First-principles data

Q: What does r2SCAN+rVV10 give for the etch step (*Ge)2(*GeH)GeH + HF(g) + H2O(g) → (*Ge)2GeHF + *GeH2 + H2O(g) (HF breaking the Ge-Ge dimer bond, with H2O as the proton's relay) on Ge(100)-2×1 with the dangling bond of every dimer atom saturated by one H (cell area 1.28 nm²)?
A: The zero-point correction to the activation barrier (from the adsorbed state) is -0.06 eV, the zero-point correction to the transition-state energy (relative to the separated reactants) is 0.09 eV, the zero-point correction to the co-adsorption energy of both molecules before reaction is 0.15 eV and the zero-point correction to the reaction energy (from the separated reactants to the separated products) is 0.01 eV.

Task: estimate the r2SCAN+rVV10 result for the reaction SiHCl2* → SiCl2* + H* (decomposition of an adsorbed fragment; the group's H moves to a surface Si atom that is three or more bonds from its site, and its Si atom bonds to a surface Si atom that is two bonds from its site) at the two atoms of one dimer (Si-SiHCl2 and Si-H) on otherwise adsorbate-free Si(001)-(2×1) (2.36 nm² supercell).
Answer: zero-point correction to the activation barrier (from the start of the path) -0.04 eV and zero-point correction to the reaction energy 0.00 eV

Task: estimate the r2SCAN+rVV10 result for the reaction AsH* → As* + H* (decomposition of an adsorbed fragment; the group's H moves to a surface Ge atom that is two bonds from its site) bridging the two atoms of one dimer (Ge and Ge) on otherwise clean Si(001)-2×1, with its top layer of Ge (cell area 2.36 nm²).
Answer: zero-point correction to the activation barrier -0.07 eV and zero-point correction to the reaction energy 0.00 eV

Q: What does r2SCAN+rVV10 give for the etch step (*O)2SiF2 + HF(g) + H2O(g) → (*O)SiF3 + *OH + H2O(g) (HF breaking the Si-O back bond, with H2O as the proton's relay; once the site has reacted with 1 HF) on hydroxylated low-cristobalite SiO2(101) with 4.9 non-geminal silanols per nm² (1.63 nm² supercell) (remark: the saddle may be that of another motion)?
A: The zero-point correction to the activation barrier (from the adsorbed state) is 0.02 eV and the zero-point correction to the transition-state energy (relative to the separated reactants) is 0.20 eV.